## Cl/Au(100) with 3.0 Cl atoms nm⁻² adsorbed on the originally clean surface, reaction HCl(g) → Cl(surface) + 1/2 H2(g), 1.34 nm² supercell
r2SCAN+rVV10 results
remark: this method missed its lab check
mean reaction energy (from zero up to this coverage): -0.64 eV

## amorphous In-Ga mixed oxide with a molar In-to-Ga ratio of 3:1, O atom (bonded to 3 In; 3.09 Å from the defect) at an O vacancy holding two H (charge +2; as one H on metal and a hydroxyl; the missing O was bonded to 4 In; nearest metals In at 2.2 Å, In at 2.2 Å, In at 2.2 Å, In at 2.7 Å and In at 3.8 Å)
r2SCAN results
remark: not checked against measurements; a learned potential made the glass; without the cell's charged background, about 0.2 eV higher per unit of positive charge; with the core hole its sign may differ
initial-state O 1s binding-energy shift (relative to its element's mean in the defect-free film): -0.08 eV
initial-state O 1s binding-energy shift (relative to the same atom without the defect): 0.02 eV